Simulation summary

## η2-CuAl, +2.25% biaxial strain in (001), no Poisson relaxation
DFT (LDA) results
density of states within about 0.2 eV of the Fermi energy: 0.218 states/eV per atom

## tetragonal intermetallic SrMg$_6$Al$_2$ (P4/mmm, #123), biaxially strained by +0.75% in the (001) plane
DFT (LDA) results
density of states within about 0.2 eV of the Fermi energy: 0.400 states/eV per atom